Computed values

We ran r2SCAN meta-GGA on La2Rh5Zn2Sn (P4/mbm) and found that its plasma energy is 3.68 eV, its Fermi velocity vF (rms) is 4.72 ×10⁵ m/s, its ρλ is 18.4 ×10⁻¹⁶ Ω m², its minimum plasma frequency is 2.88 eV, its maximum plasma frequency is 4.90 eV and its ρλ along the most favorable axis is 11.0 ×10⁻¹⁶ Ω m². When Sc4RhInGa2 (R-3m) is calculated with r2SCAN meta-GGA, the plasma energy is 3.58 eV, the Fermi velocity vF (rms) is 4.56 ×10⁵ m/s, the ρλ is 18.6 ×10⁻¹⁶ Ω m², the minimum plasma frequency is 3.58 eV, the maximum plasma frequency is 3.59 eV and the ρλ along the most favorable axis is 18.5 ×10⁻¹⁶ Ω m². When CaLa3C (P21/c) is calculated with r2SCAN meta-GGA, the plasma energy is 1.23 eV, the Fermi velocity vF (rms) is 1.79 ×10⁵ m/s, the ρλ is 63.6 ×10⁻¹⁶ Ω m², the minimum plasma frequency is 1.12 eV, the maximum plasma frequency is 1.42 eV and the ρλ along the most favorable axis is 50.1 ×10⁻¹⁶ Ω m². We ran r2SCAN meta-GGA on YSc2ZrS4 (P2/m) and found that its plasma energy is 5.73 eV, its Fermi velocity vF (rms) is 6.68 ×10⁵ m/s, its ρλ is 10.5 ×10⁻¹⁶ Ω m², its minimum plasma frequency is 5.31 eV, its maximum plasma frequency is 6.18 eV and its ρλ along the most favorable axis is 9.29 ×10⁻¹⁶ Ω m². When Sr3Ca7Pt4 (C2/m) is calculated with r2SCAN meta-GGA, the plasma energy is 1.93 eV, the Fermi velocity vF (rms) is 2.61 ×10⁵ m/s, the ρλ is 37.7 ×10⁻¹⁶ Ω m², the minimum plasma frequency is 1.70 eV, the maximum plasma frequency is 2.05 eV and the ρλ along the most favorable axis is 33.7 ×10⁻¹⁶ Ω m². We ran r2SCAN meta-GGA on MoPd2Au (P4/mmm) and found that its plasma energy is 6.39 eV, its Fermi velocity vF (rms) is 6.67 ×10⁵ m/s, its ρλ is 8.79 ×10⁻¹⁶ Ω m², its minimum plasma frequency is 5.02 eV, its maximum plasma frequency is 6.97 eV and its ρλ along the most favorable axis is 7.41 ×10⁻¹⁶ Ω m². We ran r2SCAN meta-GGA on CaSc2Ag3 (P4/mmm) and found that its plasma energy is 4.61 eV, its Fermi velocity vF (rms) is 4.95 ×10⁵ m/s, its ρλ is 12.3 ×10⁻¹⁶ Ω m², its minimum plasma frequency is 3.48 eV, its maximum plasma frequency is 5.08 eV and its ρλ along the most favorable axis is 10.6 ×10⁻¹⁶ Ω m². When La2Ni4Ga5 (Fmmm) is calculated with r2SCAN meta-GGA, the plasma energy is 3.48 eV, the Fermi velocity vF (rms) is 4.36 ×10⁵ m/s, the ρλ is 18.5 ×10⁻¹⁶ Ω m², the minimum plasma frequency is 2.64 eV, the maximum plasma frequency is 3.96 eV and the ρλ along the most favorable axis is 15.5 ×10⁻¹⁶ Ω m². We ran r²SCAN+rVV10 on Y5GaSe5 (C2/m) and found that its plasma energy is 1.10 eV, its Fermi velocity vF (rms) is 3.26 ×10⁵ m/s, its ρλ is 142 ×10⁻¹⁶ Ω m², its minimum plasma frequency is 1.02 eV, its maximum plasma frequency is 1.21 eV and its ρλ along the most favorable axis is 133 ×10⁻¹⁶ Ω m². We ran r2SCAN meta-GGA on Hf3InC (Cmcm) and found that its plasma energy is 4.06 eV, its Fermi velocity vF (rms) is 4.80 ×10⁵ m/s, its ρλ is 15.0 ×10⁻¹⁶ Ω m², its minimum plasma frequency is 2.41 eV, its maximum plasma frequency is 5.52 eV and its ρλ along the most favorable axis is 8.32 ×10⁻¹⁶ Ω m². We ran r²SCAN+rVV10 on TlAg2PtBr8 (P-1) and found that its plasma energy is 1.56 eV, its Fermi velocity vF (rms) is 3.37 ×10⁵ m/s, its ρλ is 70.8 ×10⁻¹⁶ Ω m², its minimum plasma frequency is 0.37 eV, its maximum plasma frequency is 2.64 eV and its ρλ along the most favorable axis is 24.8 ×10⁻¹⁶ Ω m². We ran r2SCAN meta-GGA on Cu8O8(NO3) (Fmm2) and found that its plasma energy is 0.75 eV, its Fermi velocity vF (rms) is 1.34 ×10⁵ m/s, its ρλ is 124 ×10⁻¹⁶ Ω m², its minimum plasma frequency is 0.66 eV, its maximum plasma frequency is 0.84 eV and its ρλ along the most favorable axis is 106 ×10⁻¹⁶ Ω m².